First-principles data

At the rev-vdW-DF2//r2SCAN+rVV10 level, the etch step (*O)Si(CH3)3 + H2O(g) → *OH + Si(CH3)3(OH)(g) (H2O breaking the last Si-O back bond) on α-cristobalite SiO2(101) surface with 2.4 trimethylsiloxy groups/nm² and 2.4 OH/nm² (1.63 nm² cell) (remark: not checked against measurements) shows an adsorption energy of the unreacted molecule (negative = exothermic) of -0.77 eV, an energy of reaction between the separated reactants and the separated products of 0.00 eV, a reaction energy before product desorption, relative to the separated reactants of -0.82 eV and an E_des(product) of 0.83 eV.

According to HSE06-D3(BJ)//r2SCAN+rVV10, the etch step (*N)Si(OH)3 + H2O(g) → *NH + Si(OH)4(g) (H2O breaking the last Si-N back bond; once the site has reacted with 2 H2O) on amorphous Si3N4 slab bearing 4.3 NH2 and 4.3 NH per square nanometer of surface (at the Si that starts bonded to O at 1.62, O at 1.64, O at 1.64 and N at 1.75 Å, whose 1.75 Å bond breaks, 1.16 nm² cell) (remark: not checked against measurements; one patch of a glass that a learned potential made; one site of one small amorphous model; the surface is metastable, as it has a lower form) has an adsorption energy of the pre-reaction complex (negative if exothermic) of -0.48 eV.

According to HSE06-D3(BJ)//r2SCAN+rVV10, the etch step F2(g) → F (on a further Si and a further Si) + F (on a further Si), with the surface's Si-Si parted (the first reaction of F2 near the Si-O back bond of (*O)2(*SiF)SiF; O inserted in two of its back bonds) on silicon (100) surface in the 2×1 reconstruction with one fluorine atom at each end of every dimer (1.18 nm² cell) (remark: not checked against measurements) has an adsorption energy of the pre-reaction complex (negative if exothermic) of -0.05 eV and an E(product) − E(separated reactants) of -5.68 eV.

At the rev-vdW-DF2//r2SCAN+rVV10 level, the reaction Si3H8(g) + H* → SiH3* + Si2H6(g) (exchange with a surface group; the molecule's Si atom gives one of its own H atoms to the leaving group, and takes the surface's) at a surface Si atom on H-covered Si0.5Ge0.5(001)-2×1, strained to the lattice of Si (−2.0%) (2.36 nm² cell) (remark: not checked against measurements; one random arrangement of the alloy) shows a precursor-state adsorption energy before reaction (negative = bound) of -0.44 eV, an E(separated products) − E(separated reactants) of -0.26 eV, a reaction energy ΔE, separated reactants → adsorbed products (before desorption) of -0.45 eV and an energy required to desorb the gaseous product of 0.19 eV.

At the r2SCAN+rVV10 level, the reaction SiH3(NiPr2) → SiH3* + NiPr2* (dissociative adsorption) on O(2×2)/Ru(0001) (θ = 0.25 ML, hcp hollow) (1.01 nm² cell) (remark: not checked against measurements) shows a precursor-state adsorption energy before reaction (negative = bound) of -1.58 eV.

At the r2SCAN+rVV10 level, the reaction SiH2Cl2(g) → SiHCl2* + H* (dissociative adsorption) at the two atoms of one dimer (bare Ge and bare Ge) on 2×1 reconstruction of the clean Ge(001) surface (2.56 nm² cell) (remark: not checked against measurements) shows a precursor-state adsorption energy before reaction (negative = bound) of -0.44 eV and an energy of the product relative to the separated reactants of -1.68 eV.

At the rev-vdW-DF2//r2SCAN+rVV10 level, the ligand transfer F* + BCl3 → Cl* + BFCl2, which hands Cl to the added Al atom (originally bonded to 5 F; already with 2 Cl in place of as many F) on (01-12) face of α-AlF3 after addition of one AlF3 formula unit (1.92 nm² cell) (remark: not checked against measurements) shows an adsorption energy of the unreacted molecule (negative = exothermic) of -0.83 eV.

At the r2SCAN+rVV10 level, the reaction PH3(g) → PH2* + H* (dissociative adsorption; PH2 goes to the Ga atom and H to the As atom) at the two atoms of one dimer (bare Ga and bare As) on (001)-oriented GaAs with a clean c(4×4)α surface (the dimer is the middle one of its block, 1.28 nm² cell) (remark: not checked against measurements) shows a precursor-state adsorption energy before reaction (negative = bound) of -0.80 eV and an energy of the product relative to the separated reactants of -0.47 eV.

At the r2SCAN+rVV10 level, the reaction GeH4(g) → GeH3* + H* (dissociative adsorption; GeH3 goes to the Sn atom and H to the Ge atom) at neighbouring atoms of two dimers in one row (bare Ge and bare Sn) on 2×1 reconstruction of the clean Ge(001) surface (2.56 nm² cell) (remark: not checked against measurements) shows a precursor-state adsorption energy before reaction (negative = bound) of -0.39 eV and an energy of the product relative to the separated reactants of -1.14 eV.

According to HSE06-D3(BJ)//r2SCAN+rVV10, the etch step *Al + *OH + HCl(g) → *Al-Cl + H2O(g) (HCl turning OH into H2O) on amorphous Al2O3 with 7.2 OH per nm² (1.11 nm² cell) (remark: not checked against measurements; one patch of a glass that a learned potential made; other bonds change too; the surface is metastable, as it has a lower form) has an adsorption energy of the unreacted molecule (negative = exothermic) of -0.55 eV.

At the RPBE//r2SCAN+rVV10 level, the etch step *Hf + *OH + HI(g) → *Hf-I + H2O(g) (HI turning OH into H2O) on hydroxylated m-HfO2(-111) with 2.3 terminal and 2.3 bridging OH/nm² (1.31 nm² cell) (remark: not checked against measurements) shows an adsorption energy of the unreacted molecule (negative = exothermic) of 0.07 eV, an energy of reaction between the separated reactants and the separated products of -0.36 eV, an E_rxn at the best site found, isolated reactants to isolated products of -0.35 eV, a reaction energy before product desorption, relative to the separated reactants of -0.84 eV and an E_des(product) of 0.48 eV.

At the HSE06-D3(BJ)//r2SCAN+rVV10 level, the etch step CF4(g) → CF3 (on 1 O) + F (on 1 Ti) (CF4 breaking its C-F bond) on clean anatase TiO2 (101) slab (1.16 nm² cell) (remark: not checked against measurements) shows an adsorption energy of the unreacted molecule (negative = exothermic) of -0.22 eV and an E(product) − E(separated reactants) of -1.20 eV.